Computed values

compound & symmetry & system & method & remark & specific surface energy [J/m^2] \\
\hline
In$_4$SbTe$_3$ (100) surface & I4/mmm, #139 & slab thickness = 12.3 Å & DFT-PBEsol & - & 0.3 \\
Pd$_3$Pt (100) surface & I4/mmm, #139 & slab thickness = 3.9 Å & DFT-r2SCAN & - & 1.8 \\
Zn$_2$CuP$_2$O$_8$ (001) surface & P-1, #2 & slab thickness = 6.1 Å & vdW-DF-C09 & doubtful: it includes the strain energy of another functional's geometry & 0.6 \\
BaSrCdPBi (010) surface & Cmc2$_1$, #36 & slab thickness = 17.0 Å & PET-OMat-S (machine-learned potential) & - & 0.7 \\
L12 titanium trialuminide (111) surface & Pm-3m, #221 & slab thickness = 11.4 Å & PET-OMAD-S (machine-learned potential) & - & 1.2 \\
Sc$_3$SiSe (100) surface & P2$_1$/m, #11 & slab thickness = 14.9 Å & HSE12 & doubtful: it includes the strain energy of another functional's geometry & 0.8 \\
Rb2OsCl4Br2 & I4/mmm & (100) surface, 10.7 Å film & DFT (LDA) & doubtful: it includes the strain energy of another functional's geometry & 0.2 \\
ordered AlAs$_{0.5}$Sb$_{0.5}$ (11-20) surface & P3m1, #156 & slab thickness = 6.3 Å & HSE12 & doubtful: it includes the strain energy of another functional's geometry & 0.6 \\
Ag$_2$Au$_7$ (10-10) surface & P-31m, #162 & slab thickness = 8.6 Å & SevenNet-l3i5 (machine-learned potential) & - & 1.0 \\
CaPdZn2Ge & Imm2 & (100) surface, 4.1 Å film & DFT-r2SCAN & - & 1.0 \\
HfZr2Ga2 & P4/mbm & (100) surface, 3.6 Å film & SevenNet-l3i5 (machine-learned potential) & - & 1.8 \\
Al$_3$MoTi$_2$ (100) surface & Cmmm, #65 & slab thickness = 8.1 Å & DFT-HSE06 & doubtful: it includes the strain energy of another functional's geometry & 1.8 \\
ZnBaP (110) surface & C2/m, #12 & slab thickness = 11.7 Å & DFT-PBEsol & - & 0.8 \\
double perovskite NiMnLa$_2$O$_6$ (010) surface & P2$_1$/c, #14 & slab thickness = 10.8 Å & PBEsol+U & doubtful: it includes the strain energy of another functional's geometry & 1.5 \\
Zn$_4$Pd$_5$Sc (101) surface & P4/mmm, #123 & slab thickness = 9.3 Å & DFT-r2SCAN & - & 1.6 \\
half-Heusler RuHfSb (110) surface & - & slab thickness = 4.4 Å & DFT-PBEsol & - & 1.6 \\
Ru$_3$Zr$_2$Hf (10-10) surface & P-3m1, #164 & slab thickness = 7.9 Å & DFT-PBEsol & - & 2.6 \\
Pt$_5$Co (010) surface & Cmmm, #65 & slab thickness = 17.4 Å & MEAM (force field) & - & 2.3 \\
KLiS & P4/nmm & (100) surface, 17.1 Å film & DFT-PBEsol & - & 0.5 \\
α-gallium oxide (0001) surface & R-3c, #167 & slab thickness = 6.7 Å & rSCAN & doubtful: it includes the strain energy of another functional's geometry & 1.2 \\
ZnCu$_2$Au (100) surface & I-4m2, #119 & slab thickness = 9.4 Å & DFT-PBEsol & - & 1.5 \\
Co$_2$La$_2$Ge$_2$N (010) surface & C2/m, #12 & slab thickness = 9.8 Å & DFT-PBEsol & - & 1.6 \\
ZnKP (11-20) surface & P-6m2, #187 & slab thickness = 12.1 Å & r²SCAN+rVV10 & - & 0.7 \\
RuTl$_2$Cl$_2$Br$_4$ (110) surface & C2/m, #12 & slab thickness = 22.6 Å & DFT-r2SCAN & - & 0.1 \\
2H-copper aluminum oxide (10-10) surface & P6$_3$/mmc, #194 & slab thickness = 12.3 Å & DFT-HSE06 & - & 1.0 \\
Ag$_2$BaSiS$_2$Te$_2$ (100) surface & C2, #5 & slab thickness = 10.7 Å & HSE12s & doubtful: it includes the strain energy of another functional's geometry & 0.2 \\
ilmenite-type zinc metastannate (0001) surface & - & slab thickness = 14.0 Å & MACE-MPA-0 (machine-learned potential) & - & 0.5 \\
Ni$_5$Fe$_2$ (11-20) surface & R-3m, #166 & slab thickness = 4.9 Å & DFT-PBEsol & - & 2.7 \\
lithium aluminum hydride (LiAlH$_4$) & I4$_1$/a, #88 & (001)-oriented surface, slab thickness = 13.0 Å & DFT-r2SCAN & - & 0.2 \\
NbTa$_2$VC$_4$ (11-20) surface & R-3m, #166 & slab thickness = 4.6 Å & DFT-PBEsol & - & 3.6 \\
Ga$_2$Ag$_2$Mg$_2$Ba (10-11) surface & R-3m, #166 & slab thickness = 3.9 Å & optPBE-vdW & doubtful: it includes the strain energy of another functional's geometry & 0.8 \\
SnAg$_2$Ca (001) surface & Pmmn, #59 & slab thickness = 10.6 Å & LDA (VWN) & doubtful: it includes the strain energy of another functional's geometry & 0.8 \\